First-principles data

Formula; Space group; Case; Functional; Remark; Result; expt.
La₃Cu₃Sb₄; I-43d, #220; -; HSE; -; formation enthalpy -1.00 eV/atom; -
Zn2SeS; P3m1; temperature: 300, mass of: Zn, mass: 112.4; Boltzmann equation in r2SCAN+rVV10, with Zn's mass set to 112.4; -; "coherence fraction κC/(κP + κC) at 300 K from r2SCAN BTE calculations with one element's mass modified 0.21 %; relative weight of four-phonon processes in the scattering of heat-conducting phonons at 300 K after changing the mass of one atomic species (r2SCAN Boltzmann transport) 24.6 %; phonon mean free path at 50% cumulative lattice thermal conductivity at 300 K (BTE, r2SCAN, one element's mass changed) 644.1 nm; κL along a at 300 K (BTE, r2SCAN, one element's mass modified) 24.59 W m-1 K-1; b-direction κph at 300 K from the Peierls–Boltzmann equation at the r²SCAN level, with one element assigned a different atomic mass 24.59 W m-1 K-1; r²SCAN Boltzmann transport lattice thermal conductivity κ_lat along c at 300 K with an artificial mass for one element 27.24 W m-1 K-1"; -
stannite Cu₂ZnSiS₄; -; -; r²SCAN; -; "mass per unit volume 4.05 g/cm³; energy above the lowest-energy combination of other phases -13 meV per atom; cohesive energy 3.88 eV/atom"; Cu2ZnSiS4 (orthorhombic wurtz-stannite, Pmn21): density = 3.94 g/cm³ (observed)
(010) SrV₂O₆ surface; Pnma, #62; -; r²SCAN; -; surface energy 0.63 J m⁻²; -
ZnTaO₃; P-31m, #162; -; r²SCAN; -; average volume per atom 15.6 Å3/atom; -
Y3MnCo8; R-3m; -; r²SCAN; -; "mass per unit volume 7.38 g/cm³; energy above the lowest-energy combination of other phases 53 meV per atom; cohesive energy 4.55 eV/atom; DOS(EF) 0.83 per eV per atom"; -
LiAl(CN₂)₂; Pbcn, #60; -; AMSET (on r2SCAN's bands); -; "electron mobility (μe) in the PD 27.9 cm²/(V s); μh (photodiode) 6.8 cm²/(V s)"; -
Hf₂Sb₃Te; Cm, #8; -; r²SCAN; -; "mass per unit volume 9.44 g/cm³; energy above the lowest-energy combination of other phases 27 meV per atom; cohesive energy 4.35 eV/atom; DOS(EF) 0.40 per eV per atom"; -
zircon-type ZrSiO₄; -; -; r²SCAN; with a line 79% as strong at 347 cm⁻¹; Raman shift of the strongest line above 50 cm⁻¹ 1011 cm⁻¹; -
La₄Pt₃Zn; Pmm2, #25; -; r²SCAN; -; compression modulus 74 GPa; -
ZnTe₆O₁₃; R-3, #148; -; DD-r2SCANH with spin-orbit coupling; -; bandgap difference (lowest direct − fundamental, DD-r2SCANH) 0.04 eV; -
InGaTeO₆; P321, #150; -; r²SCAN; without LO-TO splitting; maximum zone-center phonon frequency (no LO-TO splitting) 763 cm⁻¹; -